First-principles data

Formula & Symmetry & Case & Theory & Remark & Classical activation energy for hole capture at charge +1, from the CC diagram [eV] \\
\hline
monoclinic ZrO$_2$ & #14 & palladium incorporated on the zirconium sublattice (Pd$_{\mathrm{Zr}}$), spin-polarized, total moment 2 μB at charge state +2 and 1 μB at charge state +1, not the lowest-energy structure but a metastable one at charge state +2 & hybrid DFT (HSE06) & the same atoms are lower as another defect; the host also self-traps holes; such barriers missed their lab check, and real ones can be far lower & 0.13 \\